Q: What does r²SCAN give for orthorhombic FeNb2Si2 in Immm?
A: The magnetisation is 0.30 T and the spin polarisation at Fermi level is -46 %.

Task: estimate the r2SCAN+U result for rhombohedral MnO6WZn2 in R3.
Answer: hole mass (in the ab plane) 5.6 m_e